Simulation summary

compound  space group  theory  result
Al4N3P  I-42m  r2SCAN  average electron effective mass 0.28 m₀
Al4As3Bi  Amm2  PET-OMAD-S (machine-learned potential)  bulk modulus B_0 59 GPa